First-principles data

NbCo2Sn [Pmma], V(Sn)[0] center (14-fold site), 32-atom cell, from the pure elements by PET-OMat-S (machine-learned potential) → E_f 2.30 eV